First-principles data

Task: estimate the MACE-MPA-0 (machine-learned potential) result for CuAsN2 in I-42d.
Answer: E_f 0.4 eV/atom

Q: What does DFT (r2SCAN) give for NbCo2Al in P4/mmm?
A: The E_f is -0.3 eV/atom.

Task: estimate the AM05 result for MnP-type PdGe in Pnma (remark: doubtful: it includes the strain energy of another functional's geometry).
Answer: E_f -0.5 eV/atom

In experiments on GaSe (phase not stated), the formation enthalpy is -38 kcal/mol, or -0.824 eV/atom (298 K).
Task: estimate the MACE-MPA-0+D3(BJ) (machine-learned potential) result for 4H-GaSe.
Answer: E_f -0.6 eV/atom